Calculated properties

amorphous HfO2 with 6.7 OH/nm², reaction O-H* + HfCp2Cl2 → O-Hf(C5H5)Cl2* + CpH (HfCp2Cl2 = dichlorobis(cyclopentadienyl)hafnium) at a full inhibitor layer of aniline (bound by aniline + OH* → C6H6N* + H2O; 4.2 per nm²), A = 1.19 nm², P = 10 Pa
functional: transition-state theory on HSE06-D3(BJ)//r2SCAN+rVV10
remark: not checked against measurements; from a constrained structure, not a true saddle; one patch of a glass that a learned potential made; the final products' energy is unknown; with estimated vibrations
log10 of net reaction events per site per second at 150 °C, disregarding competing reactions: -63.6
log10 of net reaction events per site per second at 250 °C, disregarding competing reactions: -51.9
log10 of net reaction events per site per second at 350 °C, disregarding competing reactions: -43.9

aqueous [Zr(C4H3O6)(OH)(H2O)3], pentagonal bipyramidal, singlet, ligand bound by 1 alcohol O and 2 carboxyl O, protonated at alcohol O; ligand, in any protonation state: L-tartrate
functional: B3LYP-D4/C-PCM with no outer waters
maximum harmonic vibrational wavenumber: 3888 cm⁻¹

3C-silicon carbide (F-43m), In on the C site, charge state +2, 3 unpaired electrons, free-carrier scattering neglected
functional: PBEsol (partly with r2SCAN force constants) + T-matrix and Boltzmann transport
remark: the same calculation in r2SCAN missed its lab check on dopants that give free carriers; the defect's scattering is probably a little low; leaves out scattering by the defect's spin or reorientation; may not be converged in the phonon mesh; rough, as it's largely extrapolated to long waves; from a small supercell, whose images affect the defect strongly
kL (300 K, defect conc. 1e21 cm⁻³): 46.8 W m-1 K-1

polar orthorhombic (Pca21) Hf0.5Zr0.5O2 with Y on 12.5% of the cation sites and Nb on 12.5% of the cation sites, stress-free, one quasi-random Hf12Zr12Y4Nb4O64 cell, uniform polarization reversal with oxygen crossing the cation planes, through Pbcm
functional: DFT-r2SCAN
remark: the same calculation in r2SCAN+rVV10 missed its lab check; real films switch at far lower fields
Ec,int from the path's maximum slope, forward direction: 15.4 MV/cm
Ec,int from the path's maximum slope, backward direction: 15.6 MV/cm

surface reaction MoCl(ads) → Mo(ads) + Cl(ads) on tetragonal MoSi2(112) (Si-terminated, O precoverage 12.1 nm⁻²), 1.24 nm² of surface per periodic cell
functional: harmonic transition-state theory on r2SCAN+rVV10//rev-vdW-DF2
remark: the same calculation in rev-vdW-DF2 missed its lab check on clean surfaces' barriers; the surface itself rearranges; the layer rearranges into a higher form than its reference, and a lower one may exist; an adsorbed atom has sunk below the surface; the layer has a lower arrangement that the search missed; the saddle has no imaginary mode on a rigid slab; may include a further rebuilding of the surface
log10 of the forward rate constant in s⁻¹ at 200 °C: 11.4
log10 of the forward rate constant in s⁻¹ at 300 °C: 11.6
log10 of the forward rate constant in s⁻¹ at 400 °C: 11.7
lg(k_rev/s⁻¹) at 300 °C, site-normalised, unit coverages: 1.9

TiN(111), with a full layer of O in the places of the next N, and H on one O in three, carrying the product of O-H* + MoO2Cl2 → O-MoO2Cl* + HCl, reaction MoO2Cl* + H2 → MoHO2* + HCl, cell footprint 0.93 nm²
functional: r2SCAN+rVV10
remark: a structure isn't fully relaxed
H–Cl separation at the saddle point for the bond that forms: 1.34 Å
Mo–H separation at the saddle point for the bond that forms: 1.77 Å
transition-state distance of the cleaved H-H bond: 1.46 Å
lower bound on the saddle-point imaginary frequency: 465 cm⁻¹

isolated neutral Pt–Au atom pair, b = 0 trajectory on the lowest electronic state found, as a function of relative translational energy
functional: scalar-relativistic Hartree-Fock
remark: not checked against measurements
internuclear separation at closest approach for E = 300 eV: 1.031 Å
internuclear separation at closest approach for E = 1000 eV: 0.788 Å
internuclear separation at closest approach for E = 3000 eV: 0.594 Å

β-silicon nitride, Si–O complex (Si(N)–O(i)), charge 0, spin 1/2, on the N site with 3 Si at a mean 1.74 Å, about C1 symmetry, nucleus: N with 3 Si at 1.72 to 1.75 Å, 3.33 Å from the atom with the most spin
functional: r2SCAN on HSE06 geometries
remark: this charge is never the stable one
CQ(¹⁴N): -2.24 MHz
net spin within the atom's Voronoi cell: 0.032 electrons

exchange reaction WO2Cl2(g) + AlH3(g) → WH(O)2Cl(g) + AlH2Cl(g)
functional: PW6B95-D3(BJ)//ωB97X-D3(BJ)
remark: not checked against measurements
H(TS) − ΣH(isolated starting reactants) at 298 K for step 2 of 2 on the singlet path: -87.0 kJ/mol

polar Pca2₁ orthorhombic ZrO2, epitaxially strained to the (111) plane of the polar phase at 0% biaxial strain, in its own lowest-energy orientation
functional: r2SCAN+rVV10
effective coordination number of Zr: 6.8
average bond length lav of Zr: 2.147 Å
effective coordination number of O: 3.4
average bond length lav of O: 2.145 Å

self-trapped holes (a peroxide at charge +2) in amorphous In-Zn oxide (In:Zn = 1:3), on atoms within a few Å of an O site at the top of the valence band, originally bonded to Zn at 1.91 Å, Zn at 2.06 Å, Zn at 2.08 Å, In at 2.15 Å
functional: HSE06 (relaxed in HSE06)
remark: a learned potential made the glass; not checked against measurements, and a related check on crystals missed; one site in one model
Ec − ε(2+/0): 1.45 eV
Ec − ε(2+/+): 1.22 eV
Ec − ε(+/0): 1.68 eV
ε(2+/0) − Ev: 0.67 eV
ε(2+/+) − Ev: 0.90 eV
ε(+/0) − Ev: 0.44 eV

cobalt monosilicide (P213), isolated 1.1 nm thick (100) slab, 20 layers of atoms, each face ending in cobalt and silicon, cut 1.32 Å above the Co/Si layer beneath
functional: DFT-r2SCAN
remark: this method missed its lab check on elements' work functions; magnetic here, unlike the bulk, perhaps spuriously
workfunction ϕ: 4.79 eV

gaseous AsMe2, name: dimethylarsenic
functional: ωB97M-V without VV10//ωB97X-D3(BJ)
permanent dipole moment: 1.03 D

alpha-quartz silica, As on the O site, spin magnetic moments of 1 and 0 μB in charge states +2 and +1, respectively, metastable in charge state +2
functional: DFT-HSE06
remark: the spin is unsure; a lower state was found
mass-weighted atomic displacement between the relaxed +2 and +1 charge states: 7.10 amu^½ Å
maximum atomic displacement between charge states +2 and +1: 0.53 Å

Mo(C6H6)2/Mo(110) adsorption system
functional: r2SCAN+rVV10//rev-vdW-DF2
remark: the same calculation in rev-vdW-DF2 missed its lab check on binding energies
harmonic Gibbs free energy of adsorption at 10 Pa and 200 °C: -1.13 eV
harmonic Gibbs free energy of adsorption at 10 Pa and 300 °C: -0.88 eV
harmonic Gibbs free energy of adsorption at 10 Pa and 400 °C: -0.64 eV

indium arsenide, H on the As site, relaxed off-site H, interstitial–vacancy-like configuration, defect charge +2
functional: DFT-r2SCAN
remark: the host's gap nearly or wholly closes in this functional
on-site IFC of H (softest axis): 1.2 eV/Å²
intermediate principal value of the onsite force-constant tensor Φii of the hydrogen atom: 1.5 eV/Å²
on-site IFC of H (stiffest axis): 2.2 eV/Å²

SiO2 on Si0.75Ge0.25(110) biaxially strained to the Si lattice constant, O atom (bonded to 1 H at 1.00 Å and 2 Si at 1.74 Å; bonded to the added H; 2.6 Å into the amorphous SiO2 from the interface) at interstitial H (charge +1; 3.0 Å into the amorphous SiO2 from the interface) in a stack
functional: HSE06 ΔSCF
remark: atoms' shifts narrowly missed their lab check; one small model of the interface
ΔBE(O 1s) vs. the interior mean of defect-free amorphous SiO2: 3.20 eV

ZnF2(110), ligand transfer F* + AlCl(CH3)2 → Cl* + AlF(CH3)2, which hands Cl to a top Zn atom (originally bonded to 5 F), 1.65 nm² cell
functional: transition-state theory on HSE06-D3(BJ)//r2SCAN+rVV10
remark: r2SCAN+rVV10 missed its lab check on barriers; a higher saddle may lie on the way; a lower path may exist; the products lie above the transition state
log10(k/s⁻¹) from the adsorbed state at 150 °C: 7.2
log10(k/s⁻¹) from the adsorbed state at 250 °C: 8.2
log10(k/s⁻¹) from the adsorbed state at 350 °C: 8.8

the gas-phase dissociative electron attachment e⁻ + Sn(iPr)(NMe2)3 → Sn(NMe2)3⁻ + iPr
functional: B2GP-PLYP-D3(BJ)//ωB97X-D3(BJ)
remark: not checked against measurements
Eth (thermochemical, 0 K): 0.11 eV

perovskite SrTiO3:Y,Al (3 Y_Sr + 3 Al_Ti per 8 f.u.), single SQS cell clamped at its stress-free shape and volume, P1 space group, pseudocubic setting with a ≤ b ≤ c, one domain, T = 0 K
functional: r2SCAN+rVV10 with PBEsol's Born charges and ε∞
remark: this method missed its lab check; the cell is polar, so this may be a frozen ferroelectric's response; omits the quantum motion that keeps real SrTiO3 non-polar
average static dielectric constant: 71.0
εa(0): 98.1
total (electronic + ionic) dielectric constant along b: 73.1
εc(0): 41.7

bare, unpassivated (110) RuAl, surface Ru atom (bonded to 6 Al and 4 Ru, and to O and Mo of the adsorbate; 0.1 Å below the adsorbate-free surface's top heavy atom) beside reacted MoO2Cl2 (split into Cl2MoO (on Al and Ru) and O (on Al and Ru)), coverage = 1.00/nm2
functional: r2SCAN on r2SCAN+rVV10 geometries
remark: other products may be lower
Bader atomic charge q(Ru) in the electronic ground state: -1.22 e
Ru Bader charge (core-hole state, incl. hole charge): -1.25 e

an N dangling bond (backed by two Si) with added H near the interface of Si3N4 on Si(001), 0.1 Å into the Si from interface 2
functional: HISS
remark: one site in one model; a lower structure may be missing; the same calculation in HSE06 missed its lab check
H binding energy at fixed charge state q = 0 (free-atom reference, positive = bound): 4.46 eV
binding energy Eb with respect to a free H atom (EF at the Si VBM, Eb > 0 if bound): 4.46 eV
binding energy relative to an isolated H atom with the Fermi level at Si midgap (positive = bound): 3.94 eV
energy required to remove H as a free atom with EF at the bottom of the Si conduction band: 3.24 eV

trinickel aluminide (Pm-3m), hydrogen trapped by the nickel vacancy
functional: PBEsol on rescaled r2SCAN geometries
remark: not checked against measurements; run without spin, though r2SCAN would give the crystal moments
base-10 logarithm of the number of vacancies per host atom needed to bind half of the hydrogen atoms at 100 °C: -4.2
base-10 logarithm of the number of vacancies per host atom needed to bind half of the hydrogen atoms at 400 °C: -2.7
base-10 logarithm of the number of vacancies per host atom needed to bind half of the hydrogen atoms at 800 °C: -2.1

atomic F adsorbed on bare C54-TiSi2(001), coverage 0.64 per nm²
functional: RPBE
remark: not checked against measurements; the thin slab distorts; the surface is metastable, as it has a lower form
adsorbate binding energy Eb (more negative = stronger binding): -5.40 eV
adsorption energy with respect to 1/2 F2(g): -4.42 eV

an isolated pair of neutral Mn and Hg atoms, lowest electronic state found, relative to the separate atoms
functional: scalar-relativistic r2SCAN
remark: not checked against measurements
interaction energy at a separation of 1.3 Å: 50.52 eV
interaction energy at a separation of 1.4 Å: 34.36 eV
interaction energy at a separation of 1.5 Å: 23.65 eV
interaction energy at a separation of 1.6 Å: 15.82 eV
interaction energy at a separation of 1.8 Å: 7.019 eV
interaction energy at a separation of 2 Å: 3.093 eV

amorphous mixed oxide of indium, gallium and zinc in the atomic proportions 2:1:1, In atom (bonded to 5 O and 1 H; to 6 O without the defect; 2.08 Å from the defect) at an O vacancy holding one H (charge +1; as H on metal; the missing O was bonded to 1 In, 1 Ga and 1 Zn; nearest metals Ga at 1.7 Å, Zn at 2.1 Å, In at 2.1 Å, In at 3.6 Å and In at 3.8 Å)
functional: DFT-r2SCAN
remark: not checked against measurements; a learned potential made the glass; without the cell's charged background, about 0.2 eV higher per unit of positive charge; with the core hole its sign may differ
initial-state ΔBE(In 1s) vs. the In mean in the defect-free film: 0.21 eV
initial-state contribution to the In 1s binding energy shift, referenced to the same atom with no defect present: 0.72 eV

cyclo[CCCHCHCH] adsorbed on Ni/Si-terminated NiSi(111) precovered with 13.0 Si per nm², 1.16 nm² cell
functional: r2SCAN+rVV10//rev-vdW-DF2
remark: the same calculation in rev-vdW-DF2 missed its lab check on clean surfaces
formation energy referenced to gas-phase CH4 and H2: 6.26 eV

electron-induced dipolar dissociation of gaseous C2HF5 into F⁻ and CHF2CF2⁺, parent molecule: pentafluoroethane
functional: PBE0-D3(BJ)//ωB97X-D3(BJ)
remark: not checked against measurements
Eth (thermochemical, 0 K): 10.94 eV

amorphous Ta2O5 with 4.7 OH/nm², reaction O-H* + MoCl5 → O-MoCl4* + HCl at a full inhibitor layer of bis(dimethylamino)dimethylsilane (bound by SiMe2(NMe2)2 + H* → SiC4H12N* + C2H7N; 3.1 per nm²), less one molecule per cell,, A = 1.27 nm², P = 10 Pa
functional: transition-state theory on HSE06-D3(BJ)//r2SCAN+rVV10
remark: not checked against measurements; an unconfirmed saddle; one patch of a glass that a learned potential made; other bonds change too; the slab has a lower form; with estimated vibrations
decadic logarithm of the reaction probability per incident molecule at 400 °C: -0.5

CH3N(CH2)CHC(CH2)O adsorbed on Cu(111)
functional: RPBE//rev-vdW-DF2
remark: the same calculation in rev-vdW-DF2 missed its lab check
energy of formation from CH4(g), H2O(g), NH3(g) and H2(g): 8.79 eV

Si in place of one Ru atom 0.2 Å below the Ru/Si-terminated CsCl-type RuSi(110) surface
functional: rev-vdW-DF2
Si height above the topmost atoms of the clean surface: -0.19 Å
off-center displacement of Si: 0.02 Å
Si–Ru nearest-neighbour distance: 2.56 Å
distance between Si and its nearest Si neighbour: 2.58 Å
atoms-in-molecules (AIM) charge of silicon: 0.21 e
maximum host-atom displacement Δr_max: 0.37 Å

freestanding ZnO thin film with (10-10) orientation and 4 cation layers derived from the wurtzite structure (P63mc), adsorbate-free
functional: r2SCAN+rVV10
remark: not checked against measurements
effective coordination number (ECN) in cation layer 1 from the surface, top and bottom averaged: 3.4
effective coordination number (ECN) in cation layer 2 from the surface, top and bottom averaged: 4.0